When tetragonal PdIrNi6 (space group P4/mmm) is calculated with r2SCAN, the V_zz(Ir) is -1.62 ×10²¹ V/m², the EFG asymmetry parameter η at the Ir site is 0.00, the absolute value of the nuclear quadrupole coupling constant of iridium is 31.9 MHz and the highest Ir NQR frequency is 16.0 MHz.
When InW2O2F6 (space group Cm) is calculated with r²SCAN+U, the average In Bader charge is 0.96 e, the average W Bader charge is 2.84 e, the average O Bader charge is -1.13 e and the average F Bader charge is -0.73 e.
When Ti on Al's site in AlF3 (space group Cmcm) (site 8d at 0.25 0.25 0, in the growth that favours it most) is calculated with r²SCAN with HSE06 band edges, the energy of defect formation with the Fermi level at the gap centre is 0.26 eV.
We ran HSE06 + SOC on the interface of In0.4375Al0.5625As0.5P0.5 with InxGa1−xP (x = 0.875), (001) orientation, at the in-plane lattice constant of In0.875Ga0.125P and found that its electron barrier from In0.4375Al0.5625As0.5P0.5 into In0.875Ga0.125P is -0.488 eV.
When the 193Ir Mössbauer spectrum of SrIrCu (space group Imma) is calculated with r2SCAN, the nuclear quadrupole splitting of Ir is -2.85 mm/s, the V_zz(Ir) is -18.5 ×10²¹ V/m² and the EFG asymmetry parameter η at the Ir site is 0.02.
We ran r²SCAN+rVV10 with HSE06 band edges on P-4m2 Ga2AsP(001) [zincblende (100)] on Cmc21 Bi2GeO5(100) (remark: this method missed its lab check) and found that its hole barrier from Ga2AsP into Bi2GeO5 is 2.53 eV and its electron barrier from Bi2GeO5 into Ga2AsP is 0.86 eV.
When the 197Au Mössbauer spectrum of AuAsF6 (space group C2/c) is calculated with r2SCAN, the nuclear quadrupole splitting of Au is -1.06 mm/s, the V_zz(Au) is -9.81 ×10²¹ V/m² and the EFG asymmetry parameter η at the Au site is 0.37.
When monolayer BiOI on PdTe2 is calculated with r²SCAN+rVV10 with HSE06 band edges (remark: this method failed a lab check: a barrier's change between two contacts, against spectra), the barrier height Φ_Bn is -0.167 eV.
We ran r²SCAN with HSE06 band edges on La_Ba in monoclinic V2BaTeO8 (space group P21/c) (remark: further charges may be stable) and found that its classical barrier for nonradiative hole capture in charge state 0 is 0.69 eV.
We ran r2SCAN on tetragonal HgFeS4C4N4 (space group I-4) and found that its root mean square atomic displacement (N, ∥ c, 298 K) is 0.232 angstrom, its root mean square atomic displacement (N, ⊥ c, 298 K) is 0.194 angstrom, its root mean square atomic displacement (S, ∥ c, 298 K) is 0.214 angstrom and its root mean square atomic displacement (S, ⊥ c, 298 K) is 0.194 angstrom.
When 197Au Mössbauer spectroscopy of orthorhombic AuTi5 (space group Cmmm) is calculated with r2SCAN, the nuclear quadrupole splitting of Au is 0.78 mm/s, the V_zz(Au) is 6.78 ×10²¹ V/m² and the EFG asymmetry parameter η at the Au site is 0.70.
When Mn_Ca in β-Ca2SiO4 (space group P21/c) (on the 4e position, fractional coordinates 0.02, 0.0, 0.3) is calculated with r²SCAN with HSE06 band edges (remark: further charges may be stable), the E(2+/1+) - E_VBM is 0.77 eV.
We ran r²SCAN with HSE06 band edges on F_O in tetragonal MgBa2Ge2O7 (space group P-421m) (site 4e, (x, y, z) = (0.36, 0.86, 0.73), μ limit with the lowest defect E_form) and found that its energy of defect formation with the Fermi level at the gap centre is 0.44 eV.
When orthorhombic C2H8Cl2MnN4O2 (space group Iba2) is calculated with r²SCAN+rVV10, the rms displacement of Mn along the a axis at 298 K is 0.135 angstrom, the root mean square displacement (RMSD) of Mn along the crystallographic b axis at 298 K is 0.112 angstrom, the root mean square atomic displacement (Mn, ∥ c, 298 K) is 0.144 angstrom, the rms displacement of C along the a axis at 298 K is 0.130 angstrom, the root mean square displacement (RMSD) of C along the crystallographic b axis at 298 K is 0.119 angstrom and the root mean square atomic displacement (C, ∥ c, 298 K) is 0.161 angstrom.
We ran r²SCAN + SOC on orthorhombic Co11TiY (space group Imm2) and found that its magnetic anisotropy energy density is 0.66 MJ/m³, its magnetocrystalline energy is 0.061 meV per magnetic atom, its magnetic anisotropy field H_K is 1.3 T, its magnetic hardness parameter κ is 0.72 and its upper bound on (BH)_max is 315 kJ/m³. Experiment gives Co11TiY (ThMn12 type, I4/mmm) a magnetic anisotropy constant of -0.47 MJ/m³.
We ran r²SCAN with HSE06 band edges on Ba on Zn's site in BaZn3Sn4O12 (space group Im-3) (in the growth that favours it most) and found that its defect formation energy at the valence band maximum (q = 0) is 2.19 eV.
We ran r²SCAN + SOC on orthorhombic Pt4PdRh (space group Fddd) and found that its Rh orbital magnetic moment (spin quantization axis along c) is 0.033 Bohr magnetons, its Pd orbital magnetic moment (spin quantization axis along c) is 0.005 Bohr magnetons, its orbital magnetic moment of rhodium with spins along the a axis is 0.008 Bohr magnetons and its orbital magnetic moment of palladium with spins along the a axis is -0.029 Bohr magnetons.
When rhombohedral Fe2Ra3O8 (space group R-3m) is calculated with r²SCAN+U shifted to the HSE06 gap, the absorption coefficient at 589 nm from direct transitions is 20 per μm.
We ran r2SCAN on trigonal Au2YLaSi2 (space group P-3m1) and found that its V_zz(Au) is 42.9 ×10²¹ V/m², its EFG asymmetry parameter η at the Au site is 0.00, its absolute value of the nuclear quadrupole coupling constant of gold is 568 MHz and its highest Au NQR frequency is 284 MHz.
When Zr2CoAu (space group Amm2) is calculated with r2SCAN, the V_zz(Au) is 36.3 ×10²¹ V/m² and the EFG asymmetry parameter η at the Au site is 0.09.
When tetragonal CoMn4V3 (space group P4/mmm) is calculated with r²SCAN + SOC, the magnetic anisotropy energy density is -0.27 MJ/m³ and the magnetocrystalline energy is -0.022 meV per magnetic atom.
We ran HSE06 + SOC on valence-band holes in tetragonal C16H24AgKN4O12 (space group I4/m) (remark: The holes are so heavy that they may hop rather than move in bands, which the calculation assumes) and found that its Seebeck coefficient α for a doping density of 1e+18/cm³ at 300 K is 681 μV/K, its Seebeck coefficient α for a doping density of 1e+19/cm³ at 300 K is 483 μV/K, its Seebeck coefficient α for a doping density of 1e+20/cm³ at 300 K is 284 μV/K and its Seebeck coefficient α for a doping density of 1e+21/cm³ at 300 K is 77 μV/K.
When amorphous Se0.65Sb0.35 is calculated with r2SCAN, the static relative permittivity ε_r is 20.520.
When (C6H12N10)Cl2 (space group P-1) is calculated with r²SCAN+rVV10 shifted to the HSE06 gap, the constringence is 8.2.